crystal  symmetry  system  theory  result
LaNi2SnP  P4/nmm, No. 129  (100) facet, 6.4 Å thick film  vdW-DF-cx  WF 3.3 eV
BaBiS2F  P4/nmm  (100) surface, 8.4 Å film  DFT (PBEsol)  γ_surf 0.4 J/m^2